Calculated properties

The reaction RuO4 → RuO3* + O* at a full inhibitor layer of ethanol (bound by EtOH → C2H5O* + ½ H2; 5.7 per nm²), less one molecule per cell, on Ru(0001) (clean surface) (supercell area 1.57 nm², p_gas = 10 Pa) was studied in transition-state theory on optB88-vdW//r2SCAN+rVV10 (remark: not checked against measurements; an unconfirmed saddle; other bonds change too; the inhibitors move aside, over an unknown barrier; with estimated vibrations), where its log10 of the reverse rate constant in s⁻¹ (250 °C) equals 9.4 and its log10 of the reaction probability per collision (250 °C) equals 0.0. Within transition-state theory on r2SCAN+rVV10, the reaction Ru(EtCp)(dmpd) → Ru(dmpd)* + EtCp* (Ru(EtCp)(dmpd) = (2,4-dimethylpentadienyl)(ethylcyclopentadienyl)ruthenium) on W(110) (clean surface) (supercell area 1.13 nm², p_gas = 10 Pa) (remark: this method missed its lab check on sticking probabilities; a higher saddle may lie on the way; crowded by its periodic images; the saddle may be that of another motion) is found to have a log10 of the reverse rate constant in s⁻¹ (250 °C) of -3.1 and a log10 of the reaction probability per collision (250 °C) of 0.0.